Al$_2$GaInP$_2$N$_2$ (Pm)
functional: DFT-PBE
remark: doubtful
θ$_D$ from the mean sound velocity: 476.5 K

YScInN3 (Imm2)
functional: r²SCAN+D3(BJ)-ATM
θ$_D$ from the mean sound velocity: 598.5 K

Ga$_2$In$_3$PAs$_4$ (Imm2)
functional: PET-OMAD-S (machine-learned potential)
θ$_D$ from the mean sound velocity: 263.6 K

Al$_3$In$_2$ScN$_6$ (Cm)
functional: PET-OMat-S (machine-learned potential)
θ$_D$ from the mean sound velocity: 556.2 K

Cd$_4$Te$_3$Se (P$\bar{4}$3m)
functional: PET-MAD-S 1.6+D3(BJ) (machine-learned potential)
θ$_D$ from the mean sound velocity: 156.5 K

HfSnC2 (Cm)
functional: PET-MAD-S 1.6 (machine-learned potential)
θ$_D$ from the mean sound velocity: 345.1 K

Mg$_4$SiGe (P4/mmm)
functional: DFT-PBE
θ$_D$ from the mean sound velocity: 491.1 K

Al$_2$AsSb (Pmm2)
functional: PET-OMat-S (machine-learned potential)
θ$_D$ from the mean sound velocity: 323.3 K

NbTa$_2$B$_2$ (P4/mbm)
functional: PET-OMat-S (machine-learned potential)
θ$_D$ from the mean sound velocity: 504.3 K

Ag$_3$Ca$_3$AsP$_2$ (P$\bar{6}$2m)
functional: AM05
θ$_D$ from the mean sound velocity: 355.5 K

Pb$_3$Mg$_4$Ba$_2$Sb (P$\bar{4}$m2)
functional: PET-OMat-S (machine-learned potential)
θ$_D$ from the mean sound velocity: 181.1 K

monoclinic InSbY3Al3N8 (Pm, no. 6)
functional: PET-OMat-S+D3(BJ) (machine-learned potential)
θ$_D$ from the mean sound velocity: 428.9 K

Ti$_2$HfN$_3$ (P2/m)
functional: MACE-MPA-0 (machine-learned potential)
θ$_D$ from the mean sound velocity: 624.5 K

Ag$_2$K$_4$AsP (Amm2)
functional: PET-OMAD-S (machine-learned potential)
θ$_D$ from the mean sound velocity: 206.0 K

HfIn$_2$Sc$_4$MgO$_{12}$ (C2)
functional: MACE-MPA-0+D3(BJ) (machine-learned potential)
θ$_D$ from the mean sound velocity: 312.4 K

InSc$_5$N$_6$ (Cmmm)
functional: DFT-PBE
θ$_D$ from the mean sound velocity: 758.9 K